Computed values

trigonal HgO (P3221), under uniaxial strain of +2.4% in the [0001] direction, other dimensions fixed | r2SCAN+D3(BJ) | energy relative to the unstrained cell 2.106 meV/atom | uniaxial stress, positive in tension 1.716 GPa
rhombohedral Ga4In3P6As (R3m), -3% biaxial strain parallel to (0001) | GFN1-xTB (tight binding) | energy relative to the unstrained cell 19.08 meV/atom | mean in-plane stress, positive in tension -4.443 GPa